DFT-r2SCAN gives the 54 In atoms in amorphous In-Ga oxide (In:Ga = 3:1) (defect-free, quenched sample 3) (remark: not checked against measurements; a learned potential made the glass) an initial-state In 1s XPS shift (std. dev. over atoms) of 0.26 eV, a most negative initial-state In 1s XPS chemical shift from the mean binding energy of -0.79 eV and a largest upward shift of the In 1s core-level binding energy from its site-averaged value (initial-state model) of 0.42 eV.

B2GP-PLYP-D3(BJ)//ωB97X-D3(BJ) predicts that the gas-phase dissociative ionization e⁻ + TaCl4(OiPr) → TaCl3(OiPr) + Cl⁺ + 2 e⁻ (remark: not checked against measurements) has an E_th (thermochemical, 0 K) of 16.92 eV.

DFT-r2SCAN predicts that LuNi4As2 in P42/mnm (r2SCAN-relaxed structure) has a ⟨v_F⟩ of 3.05 ×10⁵ m/s.

r²SCAN+rVV10 predicts that a single Cu adatom on the Ta(110) surface alloy with 25 at.% In in the outermost layer (remark: the added element's arrangement is assumed) has a closest Ta separation at the energetically most favourable adsorption site of 2.58 Å, a vertical distance above the outermost atom of the clean surface, at the minimum-energy site of 1.36 Å, a Bader partial charge at the energetically preferred site of -0.44 e and a magnitude of the adatom's Hirshfeld magnetic moment (spin only) at the lowest-energy site of 0.00 Bohr magnetons.